First-principles data

| Compound | Symmetry | System | Method | Remark | Average volume per atom [Å³ per atom] |
|---|---|---|---|---|---|
| TlGeTe₃ | P2₁/m | under 2 GPa pressure | DFT-r2SCAN | doubtful: the cells may differ in a second way, such as a distortion that only some of them made, so their differences needn't come from the stated change | 29.5 |